| compound | case | method | remark | result |
|---|---|---|---|---|
| reaction CH3C(CH2)CCH* → CH2C(CH2)CCH* + H* on Ru/Si-terminated CsCl-type RuSi(110) | - | r2SCAN+rVV10//rev-vdW-DF2 | the same calculation in rev-vdW-DF2 missed its lab check | transition-state energy relative to the adsorbed reactant 1.39 eV; transition-state energy relative to the gas-phase reactant -1.32 eV |
| reaction Ni(CO)3* → Ni(CO)2* + CO* on Ni-terminated δ-Ni2Si(100) (axes b < a < c) | - | optB88-vdW//rev-vdW-DF2 | the same calculation in rev-vdW-DF2 missed its lab check | transition-state energy relative to the adsorbed reactant 0.33 eV |
| the reaction WOI4* → WI4* + O* on Si-terminated tetragonal WSi2(112) | - | RPBE//rev-vdW-DF2 | the surface itself rearranges; only an estimate, as no saddle converged | transition-state energy relative to the adsorbed reactant 1.11 eV; transition-state energy relative to the gas-phase reactant -0.77 eV |
| CHCHO(a) → HCO(a) + CH(a) on the platinum (111) surface | - | RPBE//rev-vdW-DF2 | - | transition-state energy relative to the adsorbed reactant 0.92 eV |
| decomposition of surface-bound CH3C(CH3)NCHCH to surface-bound CH3CCH3 and CHCHN on silicon-terminated NiSi2(111) | - | r2SCAN+rVV10//rev-vdW-DF2 | the same calculation in rev-vdW-DF2 missed its lab check | transition-state energy relative to the adsorbed reactant 0.68 eV |
| CCHC(O)CHCC(a) → CCCHCO(a) + CHC(a) on the molybdenum (110) surface | - | rev-vdW-DF2 | this method missed its lab check | transition-state energy relative to the adsorbed reactant 1.08 eV |
| H atom transfer from adsorbed CH2 to the Si-terminated Mo3Si(110) surface, leaving CH* | - | rev-vdW-DF2 | this method missed its lab check | transition-state energy relative to the adsorbed reactant 0.49 eV |
| CH2CHCH(CH2)O* dissociation to CH2CH(O)CHCH* + H* at the (111) surface of iridium | - | r2SCAN+rVV10//rev-vdW-DF2 | the same calculation in rev-vdW-DF2 missed its lab check | transition-state energy relative to the adsorbed reactant 0.53 eV |
| transfer of one N(CH3)2 group from adsorbed Ta(N(CH3)2)5 to the Al-terminated Al3Ta(110) surface to leave adsorbed Ta(N(CH3)2)4 | - | RPBE//rev-vdW-DF2 | the reactant is unbound in this method, so this means little | transition-state energy relative to the adsorbed reactant 1.63 eV |
| WBr2* dissociation to WBr* + Br* at the (110) surface of tungsten | - | r2SCAN+rVV10//rev-vdW-DF2 | the same calculation in rev-vdW-DF2 missed its lab check | transition-state energy relative to the adsorbed reactant 0.44 eV |
| surface dissociation step NCH2CHN* + * → CH2CHN* + N* on Al/Ni-terminated NiAl(110) | - | RPBE//rev-vdW-DF2 | - | transition-state energy relative to the adsorbed reactant 1.34 eV |
| reaction Zn(C2H5)(hfac)* → Zn(hfac)* + C2H5* on Rh(111) | hfac: hexafluoroacetylacetonate | rev-vdW-DF2 | this method missed its lab check | transition-state energy relative to the adsorbed reactant 0.13 eV; transition-state energy relative to the gas-phase reactant -2.44 eV |
| the reaction AlBrI* → AlI* + Br* on Al/Sc-terminated Al3Sc(111) | - | RPBE//rev-vdW-DF2 | - | transition-state energy relative to the adsorbed reactant 0.12 eV |
| CH3C(CH3)N* dissociation to CH3C(CH2)N* + H* at the (0001) surface of cobalt | - | RPBE//rev-vdW-DF2 | - | transition-state energy relative to the adsorbed reactant 1.10 eV |
| the reaction H2O* → OH* + H* on Al-terminated RuAl(100) precovered with 20.5 O per nm² | 1.07 nm² cell | RPBE//rev-vdW-DF2 | the surface itself rearranges; the layer has a lower arrangement that the search missed; the barrier may be too high, as the path starts above the reactants' lowest state; the layer rearranges into a higher form than its reference, and a lower one may exist; may include a further rebuilding of the surface | transition-state energy relative to the adsorbed reactant 2.18 eV |
| Al(C2H5)2F* → Al(C2H5)F* + C2H5* reaction on aluminum-terminated γ-TiAl(110) | - | optB88-vdW//rev-vdW-DF2 | the same calculation in rev-vdW-DF2 missed its lab check | transition-state energy relative to the adsorbed reactant 0.05 eV; transition-state energy relative to the gas-phase reactant -1.56 eV |
| cyclo[CCH2CHCHCHCHCHCH]* → cyclo[CCH2CCHCHCHCHCH]* + H* on Si-terminated PtSi(011) (b < a < c) | - | optB88-vdW//rev-vdW-DF2 | the same calculation in rev-vdW-DF2 missed its lab check | transition-state energy relative to the adsorbed reactant 1.61 eV |
| reaction Ru(EtCp)(dmpd)* → Ru(dmpd)* + (EtCp)* on Ru(0001) precovered with 1.3 (EtCp) per nm² | 1.59 nm² cell, dmpd: 2,4-dimethylpentadienyl | r2SCAN+rVV10//rev-vdW-DF2 | the same calculation in rev-vdW-DF2 missed its lab check on clean surfaces' barriers; DFT didn't follow the whole path; the saddle is mainly another motion than the bond's breaking | transition-state energy relative to the adsorbed reactant 1.24 eV |
| decomposition of surface-bound Nb(CO)4 to surface-bound Nb(CO)3 and CO on silicon-terminated NbSi2(10-12) | - | r2SCAN+rVV10//rev-vdW-DF2 | the same calculation in rev-vdW-DF2 missed its lab check; the surface itself rearranges | transition-state energy relative to the adsorbed reactant 0.65 eV |
| SiH3SiHSiH3* → SiH3SiH* + SiH3* over the Si-terminated (011) facet of RhSi (MnP-type structure, b < a < c) | - | r2SCAN+rVV10//rev-vdW-DF2 | the same calculation in rev-vdW-DF2 missed its lab check; an adsorbate has partly split | transition-state energy relative to the adsorbed reactant 0.58 eV |
| reaction SiHBr2* → SiBr2* + H* on Si-terminated ZrSi2(021) (axes c < a < b) | - | optB88-vdW//rev-vdW-DF2 | the same calculation in rev-vdW-DF2 missed its lab check | transition-state energy relative to the adsorbed reactant 0.43 eV |
| reaction Ti(CH3NCH2)(N(CH3)2)2(Cp)* → Ti(N(CH3)2)2(Cp)* + CH3NCH2* on Al-terminated Al3Ti(110) | - | optB88-vdW//rev-vdW-DF2 | the same calculation in rev-vdW-DF2 missed its lab check | transition-state energy relative to the adsorbed reactant 0.54 eV |
| surface step Al(Me-amd)Cl2* → AlCl2* + Me-amd* on the Al/Rh-terminated RhAl(110) surface | Me-amd: N,N'-dimethylacetamidinate | rev-vdW-DF2 | this method missed its lab check; the top lies below the separated reactants or products | transition-state energy relative to the adsorbed reactant 0.16 eV; transition-state energy relative to the gas-phase reactant -1.66 eV |
| the reaction AlH2(Me-amd)* → AlH2* + Me-amd* on Ni(111) | Me-amd: N,N'-dimethylacetamidinate | RPBE//rev-vdW-DF2 | a reactant or product has no intact minimum; further bonds break past the saddle | transition-state energy relative to the adsorbed reactant 1.26 eV; transition-state energy relative to the gas-phase reactant 0.57 eV |
| the reaction CH3CH(CH3)OH* → CH3CH(CH3)O* + H* on Si-terminated C49-TiSi2(021) (axes a < c < b) | - | optB88-vdW//rev-vdW-DF2 | the same calculation in rev-vdW-DF2 missed its lab check | transition-state energy relative to the adsorbed reactant 0.41 eV; transition-state energy relative to the gas-phase reactant -0.29 eV |
| surface dissociation step CH3NHCH2* + * → CH3NHCH* + H* on Al/Co-terminated CoAl(110) | - | rev-vdW-DF2 | this method missed its lab check | transition-state energy relative to the adsorbed reactant 0.23 eV |
| elementary step SiCH3* → CH3* + Si* on the Si-terminated (111) surface of CoSi2 | - | optB88-vdW//rev-vdW-DF2 | the same calculation in rev-vdW-DF2 missed its lab check | transition-state energy relative to the adsorbed reactant 1.44 eV |
| C2H5* → CH3* + CH2* on the Sc/Si-terminated ScSi(010) surface (lattice parameters c < a < b) | - | RPBE//rev-vdW-DF2 | - | transition-state energy relative to the adsorbed reactant 2.09 eV |
| surface dissociation step CH3CHCHC* + * → CH2CHCHC* + H* on Co/Si-terminated CoSi(100) | - | r2SCAN+rVV10//rev-vdW-DF2 | the same calculation in rev-vdW-DF2 missed its lab check; the slab's lower magnetic state isn't used | transition-state energy relative to the adsorbed reactant 1.00 eV |
| the reaction CHCC* → CH* + C2* on Si-terminated TaSi2(10-12) | - | r2SCAN+rVV10//rev-vdW-DF2 | the same calculation in rev-vdW-DF2 missed its lab check; the surface itself rearranges | transition-state energy relative to the adsorbed reactant 1.47 eV |
| surface dissociation step Ni(CH2CHCH2)2* + * → Ni(CH2CHCH2)(CH2CHCH)* + H* on Ni/Si-terminated NiSi(111) | - | optB88-vdW//rev-vdW-DF2 | the same calculation in rev-vdW-DF2 missed its lab check | transition-state energy relative to the adsorbed reactant 1.21 eV; transition-state energy relative to the gas-phase reactant -2.04 eV |
| reaction SiCl3CH3(a) → SiCl2CH3(a) + Cl(a) on IrSi(011), Si termination, b < a < c axis convention | - | r2SCAN+rVV10//rev-vdW-DF2 | the same calculation in rev-vdW-DF2 missed its lab check; further bonds break past the saddle | transition-state energy relative to the adsorbed reactant 0.71 eV; transition-state energy relative to the gas-phase reactant 0.14 eV |